First-principles data

Compound & System & Method & Remark & Result \\
\hline
SiMe4 adsorbed on amorphous HfO2 with 6.7 OH per nm² & undissociated, 0.84 molecules/nm² & r2SCAN+rVV10 & not checked against measurements; one small patch, and a learned potential made the glass & adsorption energy (negative if bound) -0.66 eV \\
CH3C(CH3)O adsorbed on Al-terminated γ-TiAl(110) & - & RPBE//rev-vdW-DF2 & the same calculation in rev-vdW-DF2 missed its lab check & adsorption energy E_ads (negative = bound) -0.31 eV; reaction energy to form it from the gases CH4, H2O and H2 2.87 eV \\
Y(EtCp)3 adsorbed on α-cristobalite SiO2(101) with 4.9 single silanols per nm² & undissociated, 0.61 molecules/nm² & RPBE-D3//r2SCAN+rVV10 & the same calculation in r2SCAN+rVV10 missed its lab check & adsorption energy (negative if bound) -1.03 eV \\
GaEt3 adsorbed on bare bixbyite Y2O3(111) & coverage 0.52 per nm², intact & RPBE-D3//r2SCAN+rVV10 & not checked against measurements & adsorption energy (negative if bound) -2.01 eV \\